Calculated properties

In$_{6}$P$_{4}$AsSb (P3m1), Si$_{\mathrm{As}}$ defect, 1 out of 4 by mBEEF (remark: doubtful: it includes the strain energy of another functional's geometry) → substitution energy E$_{sub}$ 1.31 eV
L12 PdCu$_{3}$ (Pm$\bar{3}$m), Ge$_{\mathrm{Pd}}$ defect, 1 out of 8 by DFT-PBEsol → substitution energy E$_{sub}$ -0.03 eV
CdSnPAs (I2$_{1}$2$_{1}$2$_{1}$), Ge$_{\mathrm{As}}$ defect, 1 out of 10 by DFT-PBEsol (remark: doubtful: it relaxed to a cell whose proportions differ from the given one's by over 8%) → substitution energy E$_{sub}$ 0.97 eV
Sc$_{9}$ZrAl$_{2}$ (P4/mmm), Ga$_{\mathrm{Al}}$ defect, 1 out of 4 by PET-MAD-S 1.6 (machine-learned potential) → substitution energy E$_{sub}$ -0.37 eV